Task: estimate the PBEsol+DMFT result for WCoS$_{2}$Se$_{2}$ [#164].
Answer: largest lasting moment of a d shell in the paramagnet 0.139 μB, largest instantaneous moment of a d shell 1.341 μB and mass enhancement of the quasiparticles 1.094